Computed values

Q: What does r2SCAN+U give for CoMn2F6 (space group P2/m) (remark: the magnetic order is undecided)?
A: The largest atom-resolved magnetic moment is 4.26 μB, the saturation magnetization is 1.02 T and the energy change from FM to the most stable non-FM ordering is -11 meV per magnetic atom.

Task: estimate the r2SCAN result for trigonal Cs3TlMo2O8 (space group P-3m1).
Answer: net magnetization 0.0 μB/atom

Task: estimate the PBE result for monoclinic K2HfTe3 (space group C2/m).
Answer: ρ_calc 4.92 g/cm3 and crystal binding energy relative to isolated atoms 3.55 eV atom⁻¹

Q: What does PBE give for tetragonal Rb2NaIO5 (space group I4mm)?
A: The ρ_calc is 3.93 g/cm3, the decomposition energy ΔE_d (compound minus competing phases) is 48 meV/atom and the crystal binding energy relative to isolated atoms is 3.23 eV atom⁻¹.

Q: What does r2SCAN give for KAsO3 (space group R-3)?
A: The theoretical band gap is 4.3 eV.

Q: What does HSE06 give for BaBe2P2 (space group I4/mmm)?
A: The theoretical direct gap E_g^dir is 0.90 eV, the ρ_calc is 4.04 g/cm3 and the decomposition energy ΔE_d (compound minus competing phases) is -200 meV/atom.

Task: estimate the HSE06 result for trigonal Rb6SnI10 (space group P-31c).
Answer: theoretical direct gap E_g^dir 1.46 eV

Q: What does PBE give for rhombohedral Na4(N3)I3 (space group R-3m)?
A: The atomic volume is 27 A^3/atom.

Q: What does r2SCAN+rVV10 give for Na2Nb3Tc3Te6 (space group P-6)?
A: The ρ_calc is 6.69 g/cm3, the decomposition energy ΔE_d (compound minus competing phases) is -15 meV/atom and the crystal binding energy relative to isolated atoms is 4.70 eV atom⁻¹.

Task: estimate the r2SCAN result for CaAu3Al2 (space group P6/mmm).
Answer: ρ_calc 9.74 g/cm3, decomposition energy ΔE_d (compound minus competing phases) 78 meV/atom, crystal binding energy relative to isolated atoms 3.83 eV atom⁻¹ and density of states at the Fermi energy 0.39 per eV per atom

Q: What does PBE+D3 give for P2NH3S2 (space group P1)?
A: The net magnetization is 0.0 μB/atom.

Q: What does r2SCAN give for tetragonal Mn2Ni2Ga (space group I4mm) (remark: the magnetic order is undecided)?
A: The largest atom-resolved magnetic moment is 3.81 μB, the saturation magnetization is 1.63 T, the Fermi-level spin polarization magnitude is 31 % and the energy change from FM to the most stable non-FM ordering is 1.9 meV per magnetic atom.

Q: What does HSE06 give for CsHfO2F (space group Pmma)?
A: The theoretical direct gap E_g^dir is 5.33 eV.

Task: estimate the r2SCAN result for hexagonal ScMn8Ge4 (space group P6/mmm).
Answer: atomic volume 15 A^3/atom

Task: estimate the r2SCAN+rVV10 result for K5NaO2Br2 (space group Amm2).
Answer: formation energy per atom -1.5 eV atom⁻¹

Task: estimate the r2SCAN result for tetragonal RuVSbO6 (space group P42nm).
Answer: formation energy per atom -1.8 eV atom⁻¹

Q: What does r2SCAN give for Fe2BeB2 (space group Cmmm)?
A: The net magnetization is 0.0 μB/atom.

Q: What does r2SCAN+U give for scheelite-type CaMoO4 (element: Li)?
A: The avg. E_bind of interstitial Li is 1.62 eV atom⁻¹, the average Li intercalation voltage is 1.62 V, the ΔV/V_0 on Li insertion is 14.5 %, the number of Li atoms inserted per formula unit is 2 and the energy of the Li-filled structure relative to competing phases is 43 meV/atom.

Task: estimate the r2SCAN+rVV10 result for orthorhombic Zr2Br3Cl3 (space group Pmmn).
Answer: formation energy per atom -1.8 eV atom⁻¹

Q: What does r2SCAN give for NiZnSb (space group P4/nmm) (no spin)?
A: The atomic volume is 17 A^3/atom.

Q: What does r2SCAN give for orthorhombic KBO2 (space group Cmc21)?
A: The ρ_calc is 2.37 g/cm3, the decomposition energy ΔE_d (compound minus competing phases) is 49 meV/atom and the crystal binding energy relative to isolated atoms is 5.60 eV atom⁻¹.
In experiments on KBO2 (R-3c), the density is 2.3 g/cm³ (298 K).

Task: estimate the PBE result for hexagonal Sc3FeAl3Si2 (space group P-62m).
Answer: ρ_calc 3.63 g/cm3, crystal binding energy relative to isolated atoms 4.74 eV atom⁻¹ and density of states at the Fermi energy 0.30 per eV per atom

Q: What does r2SCAN give for 27R-SiC (space group R3m)?
A: The K_0 is 228 GPa.
Experimentally, SiC (β (cubic), F-43m) has a bulk modulus of 224 GPa.

Q: What does G0W0 from r2SCAN give for triclinic LiHSO4 (space group P1)?
A: The minimum direct G0W0 band gap (r2SCAN starting point) is 10.18 eV and the smallest vertical gap minus band gap by single-shot GW on r2SCAN orbitals is 0.15 eV.